Computed values

- Ti6CuTe2 in P-62m, (10-10) surface, 18.3 Å film: r2SCAN+SOC work function Φ 3.71 eV
- Nb3Cu2Al4 in C2/m: SevenNet-l3i5 (machine-learned potential) formation enthalpy -0.29 eV/atom
- δ-Pd2Al3, Fe atom occupying an Al lattice site (Fe_Al) (11-fold site), substitution level 1/18: HSE12 density of states N(E) averaged over approximately EF ± 0.4 eV 0.214 states/eV per atom, spin polarization around the Fermi energy -4.82 %, total magnetization of the cell 3.962 μB, largest atomic spin magnetic moment 3.706 μB
- PdNiSb4 in P21/c: LDA density of states N(E) averaged over approximately EF ± 0.4 eV 0.420 states/eV per atom
- Ba2SrS3, (100) slab, ~11 Å slab cut parallel to {110} of the cubic parent structure, with Ca occupying the outermost Ba sites: HISS VBM depth below vacuum 5.16 eV
- KRhTe2 in P-3m1, Ir atom occupying a Rh lattice site (Ir_Rh), substitution level 1/9: PBEsol calculated widest DOS gap near the Fermi level EF 0.510 eV, calculated HOMO-LUMO energy gap ΔEHL 0.510 eV
- La2Pd4Sn3Ge in C222, Mg atom occupying a Sn lattice site (Mg_Sn) (4-fold site), substitution level 1/9: PBEsol substitution energy E_sub 0.26 eV
- SrPd2Bi in R-3m, P atom occupying a Bi lattice site (P_Bi), substitution level 1/8: PBEsol substitution energy E_sub -0.14 eV
- SrPtO3(110) slab in Cmcm, t_film = 9.2 Å: BEEF-vdW (remark: doubtful: it includes the strain energy of another functional's geometry) surface energy σ 1.35 J/m²
- monoclinic Nb6C5 in C2/m, Ta substituting for Nb (site 1 of 2), 1 in 18: r2SCAN+SOC (remark: doubtful: it includes the strain energy of another functional's geometry) substitution energy E_sub -0.07 eV
- BaAu2GeTe4(010) slab in I222, t_film = 15.9 Å: PBEsol+D3(BJ) calculated band gap Eg 0.65 eV
- SrYAgSSe2(110) slab in Cmcm, t_film = 11.8 Å: PBEsol calculated band gap Eg 1.56 eV